GW (G0W0@r²SCAN) predicts that orthorhombic BaYLiSe₃ [Cmcm] has a theoretical band gap Eg of 2.78 eV. DFT-HSE06 gives rhombohedral Pb₄CdSe₂Te₃ [R3m] a theoretical band gap Eg of 0.85 eV. GW (G0W0@r²SCAN) predicts that trigonal TiAs₂O₆F₂ [P3̄m1] (same cell size and shape as TiP₂O₆F₂) has a theoretical band gap Eg of 5.20 eV. r²SCAN0 gives triclinic Ba₃SrW₂O₆F₈ [P1] a theoretical band gap Eg of 6.30 eV.